First-principles data

According to HSE, the F–Al complex (F_N–Al_Ga) in wurtzite GaN in P6₃mc (ground-state structure at each charge state q) (remark: its two charges lie on unlike sites or axes; not checked against measurements) has a transition level ε(+2/0) measured from the VBM of 2.58 eV, a shift per unit pressure of the (+2/0) defect level measured from the valence band edge, E_T − E_V of -5 meV/GPa and a pressure dependence of the (+2/0) level depth below E_C, d(E_C − E_T)/dP of 43 meV/GPa. At the r²SCAN level, a Ga atom (bonded to 4 O; 3.60 Å from the defect) at an O vacancy (charge +2; the missing O was bonded to 3 In; nearest metals In at 2.3 Å, In at 2.5 Å, In at 3.0 Å, In at 3.2 Å and In at 3.5 Å) in non-crystalline In–Ga–Zn oxide with [In]:[Ga]:[Zn] = 10:1:1 (remark: such values missed their lab check; a learned potential made the glass) shows a C_Q(⁷¹Ga) of 16.0 MHz and an EFG tensor asymmetry of 0.74. At the r2SCAN molecular dynamics level, the Ge primary knock-on atom (PKA) in SiGe in F4̄3m (coordination 4 Si, 144-atom box, 0 K, recoil angle ≈3° to [110] and 33° to a PKA-to-neighbor bond vector, impact parameter b = 0.2 Å for Ge 3.9 Å ahead) (remark: not checked against measurements; the damage is inferred, as a replacement chain ran right across the periodic cell) shows an E_d (any lasting lattice damage) of 26.0 eV and an E_d (Frenkel defect, not necessarily of the primary knock-on atom) of 26.0 eV. According to HSE, an O vacancy near the interface of amorphous SiO2 on amorphous InGaZnO4 (1.3 Å into the amorphous InGaZnO4 from interface 1, total charge 0, reaction: the O vacancy + H2 → 2 H on its cations) (remark: one path at one site in one model; not checked against measurements) has an energy of the initial state with respect to the neutral site plus free H₂ of 0.74 eV, a ΔE_TS vs. neutral site + H₂(g) of 1.45 eV and an energy of the final state with respect to the neutral site plus free H₂ of 0.53 eV.